crystal & symmetry & case & method & remark & result \\
\hline
zircon (ZrSiO$_{4}$) & - & $\mathrm{In_{Si}}$ & r2SCAN & this charge state isn't settled & Bader charge on In for defect charge state q = +3 1.93 e; Bader charge on In for defect charge state q = +2 1.94 e; Bader charge on In for defect charge state q = -1 1.93 e; Bader charge on In for defect charge state q = -3 1.04 e \\
ferroelectric LiNbO$_{3}$ & R3c & $\mathrm{In_{Nb}}$ & r2SCAN & this charge state isn't settled & Bader charge on In for defect charge state q = +4 2.00 e; Bader charge on In for defect charge state q = +3 1.98 e; Bader charge on In for defect charge state q = +1 2.02 e \\
pristine GaAs(110) surface with −3.0% strain applied in the surface plane & - & neutral In atom on Ga's site, A = 1.27 nm² per surface cell & r2SCAN+rVV10 & - & Bader charge of the In atom in the top atomic layer 0.75 e; net Bader charge on the In atom in the second atomic layer 0.78 e; In Bader charge, third atomic layer 0.81 e; net Bader charge on the In atom, fourth atomic layer 0.82 e; net atomic charge of In from Bader analysis, sixth layer 0.82 e \\